## LiYSiO4 [P21/c]
r2SCAN meta-GGA results
average self-force constant of Li: 68 N/m
average self-force constant of Y: 255 N/m
average self-force constant of Si: 740 N/m
average self-force constant of O: 281 N/m